We ran r²SCAN on NaAgP2O6 (space group C2/c) and found that its calculated Eg (direct) is 3.49 eV. When CrP3O9 (space group P21/c, No. 14) is calculated with HSE06, the calculated Eg (direct) is 5.34 eV. When Cs4CdF6 (space group R-3c, No. 167) is calculated with HSE06, the calculated Eg (direct) is 6.73 eV and the calculated band gap with SOC is 6.72 eV. We ran HSE06 on FrAuSe2 (space group P4/mbm) and found that its calculated Eg (direct) is 2.00 eV, its calculated band gap with SOC is 1.57 eV and its calculated direct gap Eg,dir with spin-orbit coupling included is 1.96 eV. We ran HSE06 on Ni3Fe(PO4)4 (space group Pm) and found that its calculated Eg (direct) is 0.49 eV. We ran HSE06 on CsK2CuO2 (space group I4/mmm) and found that its calculated Eg (direct) is 3.05 eV and its calculated band gap with SOC is 2.89 eV. We ran HSE06 on Tl3CaCu2F9 (space group P-3m1) and found that its calculated Eg (direct) is 3.44 eV. We ran HSE06 on C9H9Cl3 (space group P-1, No. 2) and found that its calculated Eg (direct) is 4.99 eV and its calculated band gap with SOC is 4.94 eV. When Cs2H2F (space group C2/m) is calculated with HSE06, the calculated Eg (direct) is 3.55 eV and the calculated band gap with SOC is 3.29 eV. We ran HSE06 on SbO2H5Cl6 (space group C2/c, No. 15) and found that its calculated Eg (direct) is 3.18 eV, its calculated band gap with SOC is 3.18 eV and its calculated direct gap Eg,dir with spin-orbit coupling included is 3.18 eV. We ran HSE06 on LiNbO3-type ZnGeO3 (space group R3c, No. 161) and found that its calculated Eg (direct) is 3.68 eV and its calculated band gap with SOC is 3.67 eV. When LiCuUS4 (space group Imm2, No. 44) is calculated with HSE06, the calculated Eg (direct) is 1.47 eV. We ran HSE06 on AgFeZr2F11 (space group C2/m, No. 12) and found that its calculated Eg (direct) is 3.89 eV. We ran HSE06 on C11H12O5N2 (space group P1, No. 1) and found that its calculated Eg (direct) is 3.73 eV and its calculated band gap with SOC is 3.69 eV. We ran HSE06 on Ca2SiB2O7 (space group P-421m) and found that its calculated Eg (direct) is 7.86 eV and its calculated band gap with SOC is 7.72 eV. When C8H7CoNO5 (space group P-1) is calculated with r2SCAN+rVV10, the calculated Eg (direct) is 1.85 eV.